r2SCAN+rVV10 run on RbMgInBr₄ [No. 11] finished: energy of formation = -1.48 eV/atom
r²SCAN run on HfPdAuIn [No. 216] finished: reflectance (450 nm) = 40 %, reflectance (550 nm) = 46 %, reflectance (633 nm) = 49 %, reflectance (650 nm) = 52 %
r2SCAN+U run on Li₂UO₃ [No. 65] finished: nearest neighbours (Li–O) = 1.88 Å, nearest neighbours (U–O) = 2.24 Å
r²SCAN run on Rb₂PbNb₂O₇ [No. 44] finished: field gradient Vzz (Rb) = 1.47 ×10²¹ V/m², field gradient's asymmetry (Rb) = 0.79, quadrupole coupling size (Rb) = 4.76 MHz, highest NQR line (Rb) = 2.61 MHz, field gradient Vzz (Pb) = 12.3 ×10²¹ V/m², field gradient's asymmetry (Pb) = 0.62
r²SCAN run on Pd₄Au₅Zn₂ [No. 10] finished: colour CIELAB (L*) = 80, colour CIELAB (a*) = 0.00, colour CIELAB (b*) = 4, colour CIELAB (C*) = 4
r²SCAN run on La5NiZn4 [P4/mmm] finished: permittivity at 633 nm (ε1) = -3.4, permittivity at 633 nm (ε2) = 21
r²SCAN run on Ba8Ge2P [C2/m] finished: magnetisation = 0.049 T, spin polarisation at Fermi level = 12 %
r²SCAN run on Sc2N [I41/amd] finished: net moment = 0.25 μB/atom
r2SCAN+rVV10 run on BaCa₄Te₅ [No. 12] finished: elastic constant (C44) = 21.8 GPa, elastic constant (C55) = 27.5 GPa, elastic constant (C66) = 34.6 GPa, elastic constant (C15) = -4.0 GPa, elastic constant (C25) = -8.0 GPa, elastic constant (C35) = 11.1 GPa
r2SCAN+rVV10 run on PbPdCl4 [I-4m2] finished: distance to the next valence band = 0.03 eV
r²SCAN run on Rh₃IrIn₄ [No. 123] finished: colour CIELAB (L*) = 74, colour CIELAB (a*) = 0.00, colour CIELAB (b*) = 2, colour CIELAB (C*) = 2
r2SCAN+U run on Co₃Mn₂Cr₃O₁₆ [No. 8] finished: energy of formation = -1.47 eV/atom